1. Mn$_{2}$Cr$_{3}$O$_{12}$ (space group P2$_{1}$/c, monoclinic): r2SCAN+U hole mass along an axis tilted 8° from [10−1] 14 mₑ